First-principles data

Within AM05, the (11-20) surface plane of AlAsC$_2$Nb$_4$ in No. 187 (8.0 Å film) is found to have a calculated band gap of 0.0 eV.
Neutral $\mathrm{Si_{Mn}}$ in MnO$_7$Si$_2$Sr$_2$ melilite (48-atom cell) was studied in r2SCAN (remark: doubtful: the moment doesn't fit the electron count, so bands are partly filled on this k-mesh), where its net spin moment of the cell equals 14.23 μB and its largest spin moment on one atom equals 4.207 μB.
Within HSE06, the (11-20) surface plane of Cd$_2$MgSe$_4$Zn in No. 156 (6.3 Å film) is found to have a calculated smallest direct gap of 2.949 eV.
AlAs$_2$In$_4$Sb$_3$ in No. 44 was studied in PET-MAD-S 1.6 (machine-learned potential), where its lowest optical phonon at the zone centre (negative if imaginary) equals 36.94 cm⁻¹.
The (010) surface of InAl3As3Sb in Cm (6.3 Å film) was studied in r2SCAN, where its electron affinity equals 4.8 eV.
Neutral $\mathrm{Vac_{Pd}}$ in AsPd$_2$Sc$_5$ in No. 69 (32-atom cell) was studied in r2SCAN, where its density of states within about 0.4 eV of the Fermi level equals 0.888 states/eV per atom.
The (100) surface of CdHg2STe2 in Imm2 (4.5 Å film) was studied in r2SCAN, where its electron affinity equals 4.1 eV.
A neutral Zn vacancy (site 2 of 3) in CaAg2Zn9 in C2/m (36-atom cell) was studied in PBEsol, where its density of states within about 0.4 eV of the Fermi level equals 0.282 states/eV per atom.
Within rev-vdW-DF2, $\mathrm{Al_{Sn}}$ (site 6 of 8) in Au$_5$Cu$_3$Sn$_8$ in No. 156 (1 in 24) (remark: doubtful: it includes the strain energy of another functional's geometry) is found to have a substitution energy of -0.1 eV.
FeNi$_2$Pt in No. 119 was studied in EAM (force field), where its shear modulus (Hill average) equals 56.46 GPa, its Young's modulus (Hill average) equals 154.1 GPa, its elastic constant C11 equals 223.6 GPa, its elastic constant C12 equals 168.7 GPa, its elastic constant C13 equals 175.6 GPa and its elastic constant C33 equals 224.3 GPa.
Within r²SCAN+SOC, a neutral Zn-on-Cd antisite in CdZn3Te4 in P1 (32-atom cell, from the pure elements) (remark: doubtful: it includes the strain energy of another functional's geometry) is found to have a formation energy of 0.0 eV.
Within r²SCAN+SOC, $\mathrm{W_{Ta}}$ (site 1 of 2) in RhTa in No. 51 (1 in 12) is found to have a density of states within about 0.4 eV of the Fermi level of 0.750 states/eV per atom.
Within r²SCAN+rVV10, Ga$_2$Ni$_9$Zn in No. 123 is found to have a density of states within about 0.4 eV of the Fermi level of 0.728 states/eV per atom, a spin polarisation near the Fermi level of -52.57 % and a largest spin moment on one atom of 0.500 μB.
Within MACE-MPA-0 (machine-learned potential), $\mathrm{Nb_{W}}$ in ordered W$_{0.5}$Mo$_{0.5}$Pd$_2$ in No. 123 (1 in 9) is found to have a substitution energy of -0.7 eV.
Within PBEsol, neutral $\mathrm{Vac_{Ni}}$ in Co$_5$Fe$_2$Ni in No. 139 (32-atom cell, from the pure elements) is found to have a formation energy of 2.2 eV.
Within r2SCAN, the (10-10) surface of MnGe in P6/mmm (7.2 Å film) is found to have a work function of 4.4 eV.
Within BEEF-vdW, $\mathrm{Cs_{K}}$ in HfK$_2$NbO$_6$ in No. 225 (1 in 8) (remark: doubtful: it includes the strain energy of another functional's geometry) is found to have a substitution energy of 1.2 eV.
The (001) surface plane of CoPd$_2$ in No. 139 (11.1 Å film) was studied in r2SCAN, where its net magnetic moment equals 0.9 μB/atom.
Within OFR2, Sn substituting for Al (13-fold site) in IrAl2 in P31m (1 in 36) is found to have a density of states within about 0.4 eV of the Fermi level of 0.239 states/eV per atom.
Neutral $\mathrm{Vac_{Ag}}$ in Ag$_3$Cu$_4$ in No. 146 (28-atom cell, Ag-rich) was studied in MACE-MPA-0 (machine-learned potential), where its formation energy equals 0.7 eV.
MgPbS$_3$Sn in No. 156 was studied in PBEsol, where its lattice constant a equals 3.966 Å, its lattice constant c equals 9.864 Å, its density equals 5.516 g/cm³, its mean distance to the nearest neighbour equals 2.770 Å and its shortest distance between two atoms equals 2.660 Å.
Within optPBE-vdW, Zn substituting for Si (site 1 of 2) in coesite (SiO2) in C2/c (1 in 8) is found to have a net spin moment of the cell of 2 μB and a largest spin moment on one atom of 0.344 μB.
Br$_6$FeZr in No. 12 was studied in LDA, where its largest spin moment on one atom equals 3.333 μB.
A free-standing 2D crystal of S$_3$Sb$_2$ was studied in HSE06@PBE, where its ionization energy equals 5.7 eV.